Q: What does r²SCAN0 give for ruthenium replacing nickel in trirutile-type NiTa2O6 (1 in 4) (remark: doubtful)?
A: The theoretical largest energy gap near the Fermi level is 3.184 eV.

Task: estimate the DFT-HSE06 result for CsRbLi2Cd2Te4 (space group No. 21).
Answer: directionally averaged hole effective mass (harmonic mean) 0.516 m_0, Hill-averaged shear modulus GH 10.15 GPa, Hill Young's modulus EH 25.69 GPa, energy relative to the composition-weighted average of CsLiCdTe2 and RbLiCdTe2 in their I-4m2 forms 1.329 meV/atom, Poisson's ratio (Voigt–Reuss–Hill average) 0.266 and longitudinal wave speed cL in a polycrystal 2.587 km/s

Task: estimate the MACE-MPA-0 (machine-learned potential) result for a neutral vacant cobalt site in Hf2CoNiSi2 (space group No. 160) (24-atom cell, from the pure elements).
Answer: defect formation enthalpy ΔHf 1.00 eV

Q: What does BEEF-vdW give for iron replacing platinum in BaPtZnIn (space group No. 160) (1 in 8) (remark: doubtful: it includes the strain energy of another functional's geometry)?
A: The substitution energy is 2.44 eV.

Task: estimate the DFT-r2SCAN result for Ta2Ni3Rh (space group No. 38).
Answer: average volume per atom 13.6 Å^3/atom

Q: What does DFT-PBEsol give for a (100)-oriented surface of FrCuO (space group No. 63) (9.1 Å film)?
A: The E_surf is 0.22 J m-2.

Q: What does HISS give for the (001) surface of Bi2SSe2 (space group Pnma) (5.8 Å film)?
A: The IP is 5.82 eV.

Q: What does DFT-PBEsol give for MnCo4Te6 (space group No. 148) (remark: not the ground state)?
A: The c13 is 76.68 GPa, the c33 is 133.7 GPa, the c44 is 54.13 GPa, the maximum zone-centre phonon frequency ω_max of the modelled cell is 224.9 cm-1, the maximum atom-resolved spin moment is 2.729 μ_B and the energy relative to the composition-weighted average of Co5Te6 and Mn5Te6 in their R-3 forms is 16.27 meV/atom.